DFT results

DFT (r2SCAN) gives boron disulfide (space group No. 8) a formation energy of -0.43 eV per atom.

r2SCAN+rVV10 gives LiB2C2 (space group P-3m1) a formation energy of -0.04 eV per atom.

r2SCAN+rVV10 predicts that BeIn2Si4As8 (space group I-4) has a formation energy of -0.18 eV per atom.

r2SCAN+rVV10 gives MgCuGe (space group Pnma) a formation energy of -0.17 eV per atom.

DFT (r2SCAN) gives La₂Zr₃O₉ (space group No. 165) a formation energy of -3.69 eV per atom.

DFT-PBEsol gives TaGa₄ (space group No. 229) a formation energy of 0.07 eV per atom.

DFT (r2SCAN) gives PdSeS (space group No. 19) a formation energy of -0.33 eV per atom.

DFT (r2SCAN) gives BiSbO₂S (space group No. 63) a formation energy of -1.02 eV per atom.